At the PBEsol, harmonic level, BaMg5Sb4 in I-4m2 (element: Ba) shows a PBEsol rms displacement of Ba along one axis at 298 K of 0.165 Å.